Calculated properties

| Crystal | Space group | Case | Functional | Result |
|---|---|---|---|---|
| Pt3Cu2 | R-3m | at 8 GPa | HSE06 | calculated bandgap energy 0.00 eV |
| cubic VOsSb | F-43m | - | PET-OMat-S (machine-learned potential) | atomic volume 18.8 Å3/atom |